AlAs (F-43m, cubic), As PKA, 4 Al nearest neighbours, 144-atom supercell, 0 K / r2SCAN molecular dynamics (remark: not checked against measurements) / average displacement threshold energy for creating any lasting defect, over 6 random directions: 22.9 eV / minimum threshold displacement energy E_d,min for any permanent damage, over 10 sampled recoil directions: 11.4 eV / ⟨E_d⟩ (Frenkel pair, not necessarily of the recoiling atom), 6 random directions: 22.9 eV / minimum E_d for Frenkel-pair formation over 10 recoil directions, any atom displaced: 11.4 eV